Calculations on an In atom (bonded to 6 O; 3.66 Å from the defect) at interstitial H (charge +1; as a hydroxyl; nearest metals In at 2.4 Å, In at 2.4 Å, In at 2.7 Å, Ga at 2.7 Å and Ga at 2.9 Å) in amorphous In-Ga mixed oxide with a molar In-to-Ga ratio of 2:1 with HSE06 on r2SCAN geometries (remark: such values missed their lab check, which had only other elements; a learned potential made the glass) yield a quadrupole coupling C_Q of ¹¹⁵In of 160 MHz.

With DFT-PBEsol, we obtain for wurtzite AlN with Sr on 25% of the cation sites and Ge on 25% of the cation sites (stress-free, one quasi-random Al24Sr12Ge12N48 cell, single domain) (remark: the same calculation in r2SCAN+rVV10 missed its lab check) a piezoelectric constant d33 of 5.5 pm/V, a piezoelectric constant d31 of -2.5 pm/V, a piezoelectric constant d15 of -4.0 pm/V and a piezoelectric constant d33,f of a clamped film (along c) of 3.68 pm/V.

With hybrid DFT (HSE06), we obtain for a missing As atom near the Al2O3/In0.5Ga0.5As(001) interface, As-terminated on the In0.5Ga0.5As side (In0.5Ga0.5As side of interface 1 (upper As-terminated (001) face, against Al2O3), 3.8 Å deep, coordinated by 2 Ga + 2 In) (remark: one site in one model; includes a wider rearrangement of the stack; not converged with the cell's size; this method missed its lab check; includes rebonding) a mass-weighted displacement ΔQ between the charge states (+1/-1) of 20.0 amu^½ Å.

With DFT (r2SCAN), we obtain for an O atom (bonded to 2 Ga and 1 Zn; 3.95 Å from the defect) at an O vacancy with one H 2.3 Å away (charge -1; as H on metal; the missing O was bonded to 1 Ga and 3 Zn; the metals nearest to the vacant site are Ga at 1.5 Å, Zn at 1.7 Å, Zn at 1.7 Å, Zn at 2.6 Å and In at 3.4 Å) in amorphous In-Ga-Zn-O (In:Ga:Zn = 1:3:6) (remark: not checked against measurements; a learned potential made the glass; metals trap two of the electrons, and in HSE06 such forms are almost never as stable as charge +1; without the cell's charged background, about 0.2 eV higher per unit of positive charge; with the core hole its sign may differ) an initial-state O 1s binding-energy shift (relative to its element's mean in the defect-free film) of -0.23 eV and an initial-state O 1s binding-energy shift (relative to the same atom without the defect) of -0.06 eV.

With LAK + Landauer transport, we obtain for Mo at the Σ5 (001) twist grain boundary in fcc Ir (substituting for Ir, 1.35 solute atoms per nm²) (remark: the same calculation in r2SCAN missed its lab check on pure metals' clean boundaries; may not be converged) a specific resistance added to the clean boundary's of 0.060 fΩ m², a specific resistance of 0.683 fΩ m², a mean electron reflection probability of 57.7 % and a Landauer conductance per area of 0.8436 ×10¹⁵ S/m².

With PBEsol ΔSCF on r2SCAN+rVV10 geometries, we obtain for a Mo atom (bonded to 6 C) of intact adsorbed Mo(CO)6 on clean hexagonal La2O3(0001) (0.83 nm⁻² coverage) (remark: its lab check passed, but had no case like this; its calibration, in a metal, may not carry over; a bond of the surface opens; a little less sure, as it converged slowly; less sure for a transition metal in a compound) a core-level Mo 3d5/2 binding energy (from the vacuum level of the adsorbate-free surface, calibrated to one measured line) of 232.53 eV.

With DFT (r2SCAN), we obtain for an O atom (bonded to 2 Ga and 1 Zn; 3.03 Å from the defect) at interstitial H (charge +1; as a hydroxyl; nearest metals Ga at 2.4 Å, Zn at 2.5 Å, Zn at 2.5 Å, Ga at 2.6 Å and Ga at 2.8 Å) in amorphous Ga-Zn oxide (Ga:Zn = 5:1) (remark: not checked against measurements; a learned potential made the glass; without the cell's charged background, about 0.2 eV higher per unit of positive charge; with the core hole its sign may differ) an initial-state O 1s binding-energy shift (relative to its element's mean in the defect-free film) of 0.30 eV and an initial-state O 1s binding-energy shift (relative to the same atom without the defect) of 0.10 eV.

Calculations on a Cl atom (bonded to P; one of 3 alike) of intact adsorbed PCl3 on Ru(0001), with a full layer of H in fcc hollows (coverage 0.99 per nm²) with PBEsol ΔSCF on r2SCAN+rVV10 geometries (remark: not checked against measurements) yield a core-level Cl 2p3/2 binding-energy shift (relative to Cl bonded to P in gaseous PCl3, after adding the adsorbate-free surface's work function) of -2.03 eV.

Calculations on the gas-phase ligand exchange SiHCl(CH3)2 + Al(CH3)3 → SiH(CH3)3 + Al(CH3)2Cl with PW6B95-D3(BJ)//ωB97X-D3(BJ) (remark: not checked against measurements) yield a reaction enthalpy at 298 K of -66.2 kJ/mol.

Calculations on Ti-for-W substitution at the CSL interface of tetragonal WSi2(110) and WC-type TaN(0001) (Ta-terminated) (solute at its lowest-energy site, one per 0.71 nm², with TaN strained 3.1% and 2.3% to fit a 4:9 surface-cell match at 0.2° rotation) with DFT (r2SCAN) (remark: an idealized interface, with no sites tried inside the TaN) yield a shortest Ti-Si distance from the solute of 2.56 Å, a shortest Ti-Ta distance from the solute of 2.56 Å, a shortest Ti-W distance from the solute of 3.21 Å, a Bader charge of the Ti solute of 1.09 e, a Hirshfeld magnetic moment of the Ti solute of 0.00 μB and a Voronoi volume of the Ti solute of 14.6 Å³.

With r2SCAN on r2SCAN+rVV10 geometries, we obtain for an Al atom (in AlClHO; bonded to O and Cl, and to 2 O of the surface) of the adsorbed product of the step O-AlMeCl* + H2O → O-AlCl(OH)* + CH4 (earlier: AlMe2Cl monomer binds at O-H and loses Me as CH4) on hydroxylated (-111) surface of monoclinic HfO2 with 2.3 terminal and 2.3 bridging OH groups per nm² (0.76 nm⁻² coverage) (remark: the product may have lower forms) a Bader charge of Al (ground state) of 2.46 e, a Bader charge of Al (with the core hole, counting its charge) of 2.86 e and an adsorbate's gain of Bader electrons with the core hole (which overstates the charge transfer) of 0.31.

Calculations on the oxidative addition (OA) saddle point of the gas-phase reaction Mo(CH2CHCHCH2)2 + SiH2Cl2 → Mo(CH2CHCHCH2)2(SiH2Cl)Cl (reaction path with spin multiplicity 3) with ωB97X-D3(BJ) yield a Si-Cl distance (breaking bond) of 2.18 Å, a Si-Cl Mayer bond order (breaking bond) of 0.81, a Mo-Si distance (forming bond) of 2.87 Å, a Mo-Si Mayer bond order (forming bond) of 0.29, a Mo-Cl distance (forming bond) of 2.46 Å and a Mo-Cl Mayer bond order (forming bond) of 0.51.

With optB86b-vdW on r2SCAN geometries, we obtain for silver diffusion via vacancies in nickel disilicide (Fm-3m, no. 225) (Si-site species + V_Si pair, chemical-potential range cut off by elemental precipitation or spontaneous vacancies, stability against other compounds not imposed) (remark: the same calculation in r2SCAN missed its lab check; an upper bound; diffusion in real samples may be far faster) an activation energy of diffusion with equilibrium vacancies (Ni-rich) of 1.45 eV and an activation energy of diffusion with equilibrium vacancies (Si-rich) of 1.94 eV.

With RPBE//r2SCAN+rVV10, we obtain for the reaction OH* + N2H4 → NHNH2* + H2O (surface group's replacement) on hydroxylated wurtzite ZnO(0001), with 5.6 bridging OH per nm² (1.08 nm² cell) (remark: not checked against measurements; a more strongly bound state lies off this path; the polar slab has an unscreened field; the product isn't quite the equation's) an activation barrier (from the adsorbed state) of 0.17 eV and an overall barrier (largest rise from any state to a later one, desorption included) of 0.65 eV.

Calculations on a carbon interstitial in iridium(IV) oxide (P42/mnm, no. 136) (non-ground-state site, C occupying an O site and displacing its O, CN 1 (O), host O off lattice sites, d = 0.46 Å to nearest ideal O site) with DFT (r2SCAN) yield a vibrational energy ħω of C in the fixed host (lowest of three modes) of 50 meV, a vibrational energy ħω of C in the fixed host (middle of three modes) of 87 meV and a vibrational energy ħω of C in the fixed host (highest of three modes) of 154 meV.

Calculations on Mo((CH3)3CN)2Cl2* -> Mo((CH3)3CN)Cl2* + (CH3)3CN* on Mo(110) with 6.8×10¹⁴ Cl cm⁻² preadsorbed (surface cell area 1.75 nm²) with optB88-vdW//rev-vdW-DF2 (remark: the same calculation in rev-vdW-DF2 missed its lab check on clean surfaces' barriers) yield an energy of the transition state relative to the gas-phase reactant of -1.26 eV and an energy of the transition state less that on the clean surface, both relative to the gas of 3.82 eV.

Calculations on a surface In atom (bonded to 5 O; 1.3 Å below the adsorbate-free surface's top heavy atom) beside the adsorbed product of the step O-H* + ZrCp(NMe2)3 → O-Zr(C5H5)(NMe2)2* + HNMe2 on hydroxylated bixbyite In2O3(111), with 3.4 bridging OH per nm² (coverage 0.56 per nm²) with r2SCAN ΔSCF on r2SCAN+rVV10 geometries (remark: its lab check passed, but had no case like this; the product may have lower forms) yield a core-level In 3d5/2 binding-energy shift (relative to the substrate's own line) of 0.19 eV, an initial-state part of the In 3d5/2 shift (relative to the substrate's own line) of 0.26 eV and a final-state (screening) part of the In 3d5/2 shift (relative to the substrate's own line) of -0.07 eV.

Calculations on HF2⁻-mediated Ti–O bond scission in the TiO2 model cluster Ti(OH)3-OTi(OH)3 in water (pathway with the entering group first bound to the metal, at 1 M etchant with 4 more explicit waters) with ωB97M-V/SMD//B3LYP-D4 (remark: this method missed its lab check; includes the metal's uptake of water; the metal may hold too few waters; forms with a further bridge, which can be much lower, were left out) yield a Gibbs energy of the product complex relative to the separated reactants (25 °C) of -26.8 kJ/mol.

With HISS, we obtain for the complex formed by a magnesium atom occupying a silicon lattice site and a silicon vacancy in 4H-carborundum (both defects at cubic (k) sites of the Si sublattice, net magnetic moment 0 μB at q = 0 and 1 μB at q = -1, not the lowest-energy form but a metastable one at q = -1) (remark: the same atoms are lower as another defect; the spin is unsure; may be a broken-symmetry spin state; this method missed its lab check) a transition level above valence band (0/-1) of 2.06 eV and a transition level below conduction band (0/-1) of 1.62 eV.

Calculations on wurtzite-structure AlN containing 4.17 at.% gallium and 4.17 at.% gadolinium relative to total cations (zero pressure, one Al44Ga2Gd2N48 SQS) with DFT-PBEsol yield a longitudinal sound speed along c at open circuit of 9.84 km/s.

With transition-state theory on HSE06-D3(BJ)//r2SCAN+rVV10 with a CCSD(T) cluster correction, we obtain for the etch step (*O)3Si(OH) + HF(g) + HF(g) → (*O)3SiF + HF(g) + H2O(g) (HF replacing OH, with a second HF as the proton's relay) on silylated a-SiO2 (OSiMe3: 2.1 nm⁻², OH: 2.1 nm⁻²) (Si site with initial Si-O bond lengths of 1.60, 1.61, 1.62 and 1.65 Å, cleavage of the 1.62 Å bond, 1.45 nm² surface cell) (remark: r2SCAN+rVV10 missed its lab check on barriers; one patch of a glass that a learned potential made; one site of one small amorphous model) a log10 of the rate constant of crossing the barrier in s⁻¹ (from the adsorbed state, 25 °C) of -5.0, a log10 of the rate constant of crossing the barrier in s⁻¹ (from the adsorbed state, 250 °C) of 2.5 and a log10 of the rate constant of crossing the barrier in s⁻¹ (from the adsorbed state, 600 °C) of 6.5.

With optB88-vdW on rev-vdW-DF2 geometries, we obtain for an ordered monolayer of the thiol C18H38S (R-SH → RS* + ½ H2, R = octadecyl) on unfunctionalized ZrN(100) (molecular coverage 3.18 nm⁻², 1 per periodic cell) (remark: not checked against measurements) a reaction energy per molecule (from the uncoated surface and the gas, negative if favourable) of -4.05 eV.

Calculations on the reaction InCl3(g) → InCl2* + Cl* (dissociative adsorption; the two halves go to neighbouring atoms of two dimers in one row) at whichever two nearby dimer atoms give the lowest path (bare Ge and bare Ge) on clean Ge(001)-2×1 (2.56 nm² cell) with rev-vdW-DF2//r2SCAN+rVV10 (remark: r2SCAN+rVV10 missed its lab check on barriers; a lower path may exist; a state with two lone dangling bonds may have a lower, spin-polarized form; the saddle may be that of another motion) yield an activation barrier (from the adsorbed state) of 0.36 eV and a transition-state energy (relative to the separated reactants) of -2.07 eV.

Calculations on Nb on Mo's site beside Cl on S's site in free-standing monolayer 2H-MoS2 with hybrid DFT (HSE06) (remark: a lower bound, as the guest's own compounds aren't counted; not checked against measurements) yield a formation energy when neutral (Mo-rich, with Nb from bcc Nb and Cl from Cl2 gas) of -2.36 eV and a formation energy when neutral (S-rich, with Nb from bcc Nb and Cl from Cl2 gas) of -3.82 eV.